Computed values

Formula  Space group  System  Functional  Remark  Result  observed
CuO  #131  -  LDA+U  -  density of states N(E) averaged over approximately E$_F$ ± 0.2 eV 0.501 states/eV per atom; mean Fermi velocity ⟨v$_F$⟩ 3.429 10⁵ m/s  -
ordered Si$_{0.5}$Ge$_{0.5}$O$_2$  #186  -  DFT-LDA  doubtful: it includes the strain energy of another functional's geometry  enthalpy of formation -2.42 eV per atom  -
SnZnSe2  R3m  -  DFT-LDA  -  enthalpy of formation -0.39 eV per atom  -
ordered BiSbSe$_{0.5}$Te$_{2.5}$  #6  2D form, layer count 1  r²SCAN+D3(BJ)  doubtful  ionization potential (IP) 5.26 eV  -
Ge$_3$N$_4$  #159  neutral V$_{N}$ defect (site 3 of 4), N-rich limit, 28-atom supercell  r2SCAN meta-GGA  -  E$_f$ 3.06 eV  -
Au3NbSe2S2  Cmm2  -  PET-OMAD-S (machine-learned potential)  -  mean atomic volume 26.3 A^3/atom  -
rock-salt YN  -  (001) surface plane, 12.3 Å thick layer  DFT-LDA  doubtful: it includes the strain energy of another functional's geometry  specific surface energy 1.27 J/m²  -
BiSeI  Pnma  (010) surface, 4.2 Å film  HSE06 hybrid DFT  -  ionization potential (IP) 6.58 eV  BiSeI (Pnma): ionisation energy = 6.3 eV (approximate, BiOI contamination on sample surface)
ordered Cs$_{0.25}$Rb$_{0.75}$H  #221  -  r2SCAN meta-GGA  -  speed of sound (longitudinal, polycrystalline) 2.776 km/s; transverse acoustic velocity v$_T$ in polycrystalline form 1.673 km/s; Debye temperature derived from elastic moduli 180.0 K  -
TaMoSe$_3$Te  #156  -  DFT-LDA  -  enthalpy of formation -0.63 eV per atom  -
ordered Ta$_{0.5}$Nb$_{0.5}$Al$_3$  #12  Hg$_{Al}$ defect (next to 8 Al, 2 Nb and 2 Ta), substituted fraction x = 1/36  GGA-PBEsol  -  ΔE$_{sub}$ 1.20 eV  -
Ca$_2$Y$_2$CAs$_2$  #187  -  GGA-PBE  -  density of states N(E) averaged over approximately E$_F$ ± 0.4 eV 0.167 states/eV per atom; polycrystalline shear modulus in the Voigt-Reuss-Hill approximation 23.80 GPa; Hill Young's modulus E$_H$ 62.93 GPa; C$_{11}$ 91.11 GPa; C$_{12}$ 58.46 GPa; C$_{13}$ 29.78 GPa  -
SnC  #186  neutral H$_{i}$ defect, simulation box of 32 atoms  GGA-PBEsol  -  maximum atomic displacement in the host lattice 0.651 angstrom  -
Ge$_2$BiSb$_3$Te$_8$  #8  2D form, layer count 1  GGA-PBEsol  -  calculated band gap 0.29 eV  -
tetragonal WSi$_2$  #139  (001) surface plane, 7.8 Å thick layer  WC  -  E$_{vac}$ − E$_F$ 4.54 eV  WSi2 (I4/mmm): work function = 4.62 eV
ordered InP$_{0.4}$As$_{0.4}$Sb$_{0.2}$  #119  -  DFT-LDA  -  min. optical phonon freq. at Γ (imag. as negative) 33.36 cm-1  -